Calculations on Ag2GeSTe2 (Cmc2_1, orthorhombic) with PET-OMAD-S (machine-learned potential) yield a cell volume per atom of 27 A^3/atom.
Calculations on TaRu3Ge2 (P4/mmm, tetragonal) with r²SCAN+SOC yield a N(E) within ~0.2 eV of EF of 0.533 states/eV per atom.
Calculations on neutral antisite W on the Se sublattice (W(Se)) (site 4 of 7) in W3MoSSe7 (Pm, monoclinic) (simulation box of 24 atoms) with HSE06 hybrid DFT yield a calculated largest gap near EF of 0.243 eV, a calculated E_LUMO − E_HOMO of 0.000 eV, a net magnetic moment of the simulation cell (spin only) of 2 μB and a maximum site-projected spin moment of 1.322 μB.
With r2SCAN meta-GGA, we obtain for a Pd-on-Cd substitution (Pd(Cd)) in zincblende cadmium sulphide (F-43m, cubic) (1 in every 16 substituted) a substitution energy E_sub of 2.7 eV.
With r2SCAN meta-GGA, we obtain for Ti3RuZn2 (P4/mmm) a ΔEf of -0.4 eV atom⁻¹.
With HSE06 hybrid DFT, we obtain for a Nb-on-Cr substitution (Nb(Cr)) in Ta2CrC3 (P-3m1, trigonal) (1 in every 8 substituted) (remark: doubtful: the cell isn't fully relaxed) a substitution energy E_sub of -1.7 eV.
Calculations on enargite-type copper thiophosphate with DSH yield a calculated largest gap near EF of 2.554 eV and a calculated E_LUMO − E_HOMO of 2.554 eV.
Calculations on Fe substituting for Mn in TaNbMoMn (P4mm) (1 in 8) with mBEEF yield a N(E) within ~0.4 eV of EF of 0.630 states/eV per atom.
With r²SCAN+D3(BJ), we obtain for the (11-20) surface of KScO2 (P63/mmc) (6.4 Å film) an electron affinity χ of 0.7 eV.
Calculations on NbW3Mo2 (P4/mmm, tetragonal) with r2SCAN meta-GGA yield a N(E) within ~0.2 eV of EF of 0.445 states/eV per atom.
Calculations on the (110) surface plane of Pd5Ag3 (Fmmm, orthorhombic) (thickness t = 11.4 Å) with HSE06 hybrid DFT yield a N(E) within ~0.2 eV of EF of 0.401 states/eV per atom.
Calculations on Pd substituting for In in rock-salt InN (Fm-3m) (6.25% Pd) with PBEsol+DMFT yield a largest long-lived d-shell local moment in the paramagnetic state of 0.485 μB and a maximum equal-time d-shell moment of 1.083 μB.
With MEAM (force field), we obtain for PdNi3 (C2/m) (remark: without LO-TO splitting) a highest optical phonon frequency at Γ of 277 1/cm.
With HSE12+SOC, we obtain for the (110) surface of RbAlS2 (Ama2) (7.8 Å film) an IP of 6.2 eV.
With DFT-LDA, we obtain for the (010) surface of YIr2B2 (Fddd) (6.9 Å film) a calculated VBM–CBM gap of 0.0 eV.
Calculations on the (10-10) surface plane of TaCrN (P31m, trigonal) (thickness t = 13.1 Å) with HISS (remark: doubtful: this k-mesh is coarse for a metal) yield an E_vac − EF of 3.7 eV.
Calculations on TlInCdGeSe4 (I222, orthorhombic) with MACE-MPA-0 (machine-learned potential) yield a ΔEf of -0.4 eV atom⁻¹.
With mBEEF, we obtain for a neutral Al monovacancy (V(Al)) in Ag3GaAl2 (Pmmn, orthorhombic) (24-site supercell, all Δμ = 0 relative to the elemental phases) (remark: doubtful: it includes the strain energy of another functional's geometry) a formation energy E_f of 0.8 eV.
Calculations on B4PAsSb2 (R3m, rhombohedral) with r2SCAN meta-GGA yield a unit-cell edge length a of 3.512 Å and a c lattice constant of 34.50 Å.
With r2SCAN meta-GGA, we obtain for the (101) surface plane of PdNi2Al3 (P4/mmm, tetragonal) (thickness t = 13.8 Å) an E_vac − EF of 4.4 eV.
With optPBE-vdW, we obtain for HgIn4Sb4Se (Cm, monoclinic) a cell volume per atom of 36 A^3/atom.
With r2SCAN meta-GGA, we obtain for MgCrGaS4 (Imma) a maximum site-projected spin moment of 2.887 μB.
Calculations on a neutral S monovacancy (V(S)) (site 2 of 2) in a sheet of ZrS2Br2 (simulation box of 30 atoms) with DFT (PBEsol) (remark: doubtful) yield an IP of 6.1 eV.
With HISS, we obtain for the (311) surface of L12 CrPt3 (Pm-3m) (5.8 Å film) (remark: doubtful: the result may have an error that comes from the set-up or the analysis) a maximum site-projected spin moment of 3.569 μB.
With HSEsol, we obtain for Zn4Al (R-3m) a calculated VBM–CBM gap of 0.0 eV.
Calculations on CaLa2RhO6 (R-3, rhombohedral) with DFT (PBEsol) yield a ΔEf of -2.6 eV atom⁻¹.
With MS0, we obtain for a neutral Ca monovacancy (V(Ca)) in CsRbCa2Bi2 (P4mm, tetragonal) (24-site supercell, all Δμ = 0 relative to the elemental phases) (remark: doubtful: it includes the strain energy of another functional's geometry) a formation energy E_f of 3.4 eV.
Calculations on Hf3ZrNi4Ga2BiSb (C2) with HSEsol yield a calculated VBM–CBM gap of 0.5 eV.
With PET-OMAD-S (machine-learned potential), we obtain for a neutral S vacancy (site 2 of 3) in NbWS3Te (Pm) (36-atom cell, from the pure elements) (remark: doubtful: it includes the strain energy of another functional's geometry) a formation energy E_f of 3.3 eV.
With HSE06 hybrid DFT, we obtain for Ca3EuGe2As4 (Cm, monoclinic) a net magnetic moment μ of 0.7 μ_B/atom.
With DFT (PBEsol), we obtain for neutral antisite Al on the Sc sublattice (Al(Sc)) (site 1 of 2) in Sc2GaAlN4 (Pm, monoclinic) (32-site supercell, all Δμ = 0 relative to the elemental phases) a formation energy E_f of 0.7 eV.
Calculations on an Au-on-Pd substitution (Au(Pd)) in Ba4PdAg3 (Pmm2, orthorhombic) (1 in every 4 substituted) with TM yield a N(E) within ~0.4 eV of EF of 0.732 states/eV per atom.